According to hybrid DFT (HSE06), Ti2Fe2Ir2SnAl [P-4m2] has a volume of 14.1 Å³ per atom.
At the BEEF-vdW level, Rb2K2AuBr2Cl [#10] ((001) in-plane biaxial strain of +3.6%) shows a volume of 42.5 Å³ per atom.